Crystal  Symmetry  Method  Cell volume per atom [A^3/atom]
ZrGe7O16  C2  hybrid DFT (HSE06)  17.1
Y2MgPtW2O12  P21  DFT (r2SCAN)  11.7
PdSbP  P213  DFT (r2SCAN)  19.3
LiCaLuMg3N4  Pm  DFT (r2SCAN)  12.2